Simulation summary

According to RPBE, diffusion of the pair of substitutional Cu and a vacancy on Si sites along the (103)[010] symmetric tilt grain boundary in C11b WSi2 (remark: not checked against measurements) has a point-defect segregation energy from bulk WSi₂ (negative if exothermic) of -2.05 eV.

According to r²SCAN, diffusion of the W self-interstitial along the coincidence interface of tetragonal WSi2(110) with Ta-terminated WC-type TaN(0001) (matched at 4:9 surface cells, rotated by 0.2°, TaN strained by 3.1% and 2.3%) (remark: this method missed its lab check; an idealized interface; may depend on the cell's width; the defect's lowest form includes an antisite, and might come apart) has a point-defect segregation energy from bulk WSi₂ (negative if exothermic) of -4.59 eV.

According to RPBE, diffusion of the interstitial O along the coincidence interface of tetragonal WSi2(110) with Si-terminated 3C-SiC(111) (matched at 4:9 surface cells, rotated by 0.2°, SiC strained by -1.7% and -2.5%) (remark: the same calculation in r2SCAN missed its lab check; an idealized interface) has a point-defect segregation energy from bulk WSi₂ (negative if exothermic) of -4.09 eV.